compound & space group & functional & remark & total magnetic moment per atom [μ_B/atom] \\
\hline
Cu₃GaTe₄ & Pmn2₁, #31 & r2SCAN+rVV10 & - & 0.00 \\
Mn₄FeGa & Immm, #71 & r2SCAN+rVV10 & - & 0.78 \\
Sc6CuAl3 & P21/m & r²SCAN & the magnetic order is undecided & 0.11 \\
Hf₂₄InSi₁₅ & Imm2, #44 & r²SCAN & - & 0.00 \\
TcSi15C16 & I-43m & r²SCAN & the magnetic order is undecided & 0.03 \\
NiRh2O4 & I41/amd & r²SCAN & - & 0.00 \\
Ba₈Sb₄H₂O & I4/mmm, #139 & r2SCAN+rVV10 & - & 0.00 \\
K₂LiAlP₂ & Ibam, #72 & HSE & - & 0.00 \\
RhW₇S₁₆ & P1, #1 & HSE06+D3 & - & 0.00 \\
Li₄Ni₂Fe₅O₁₂ & P2₁, #4 & r2SCAN+U & - & 0.35 \\
CoIr16Si15 & Cm & r²SCAN & the magnetic order is undecided & 0.00 \\
Ba₂₃Sr₈CaO₃₂ & P4/mmm, #123 & r2SCAN0 & - & 0.00 \\
TlBi16Mg7O48 & Fmmm & GGA-PBEsol & - & 0.00 \\
Zr3TeCl7 & P3m1 & r2SCAN+rVV10 & - & 0.00 \\
LaLuTe₆ & Amm2, #38 & r2SCAN+rVV10 & - & 0.00 \\
Sr₂Cu₂In & Immm, #71 & r2SCAN+rVV10 & - & 0.00 \\
K₃Ir₂Zn₇ & I4/mmm, #139 & r2SCAN+rVV10 & - & 0.00 \\
LiCuGa & P6₃/mmc, #194 & r²SCAN & - & 0.00 \\
Nb4MoSe10 & R3m & r²SCAN & the magnetic order is undecided & 0.25 \\
GaSi₂₈C₃ & I4̄3m, #217 & B3LYP & - & 0.00 \\
Sc₄Sb₃Te & P6₃/mmc, #194 & r2SCAN+rVV10 & - & 0.00 \\
Mo₂BC & Cmcm, #63 & GGA-PBEsol & - & 0.00 \\
Li₄Sc₂O₅ & R3m, #160 & r²SCAN & - & 0.00 \\
Mn₅FeCo₆ & Cmmm, #65 & r²SCAN & - & 2.10 \\
Zn16Be16OTe31 & Imm2 & HSEsol & - & 0.00 \\
Hg2Cd3SeS4 & I-4m2 & HSEsol & - & 0.00 \\
CuGa₂Te₄ & I4̄2m, #121 & r²SCAN & - & 0.00 \\
Ca₂GaGeN & P2₁/m, #11 & r²SCAN & - & 0.00 \\
Sc₆Zr₂O & C2/m, #12 & r²SCAN & - & 0.00 \\
MgHgS₂ & P4̄m2, #115 & r²SCAN & - & 0.00 \\
Co₄RuAl & C2/m, #12 & r²SCAN & - & 0.59 \\
Sn3F8 & P21/c & r2SCAN+rVV10 & - & 0.00 \\